formula  system  theory  calculated minimum direct energy gap [eV]  experiment
zinc-blende ZnO  at 3 GPa  revPBE+D3(BJ)  0.820  ZnO (zinc blende, F-43m) at ambient pressure: band gap = 3.27 eV